DFT results

We ran r2SCAN ΔSCF on r2SCAN+rVV10 geometries on a surface Co atom (bonded to 9 Co, and to Cl of the adsorbate; 0.1 Å above the adsorbate-free surface's top heavy atom; one of 6 alike) beside reacted MoCl5 (split into Cl4Mo (on Co) and Cl (on Co)) on clean Co(0001) surface (coverage 1.19 per nm²) (remark: its lab check passed, but had no case like this; other products may be lower; about the mean of a spin-split line) and found that its core-level Co 2p3/2 binding-energy shift (relative to the substrate's own line) is -0.20 eV, its initial-state part of the Co 2p3/2 shift (relative to the substrate's own line) is -0.18 eV and its final-state (screening) part of the Co 2p3/2 shift (relative to the substrate's own line) is -0.02 eV.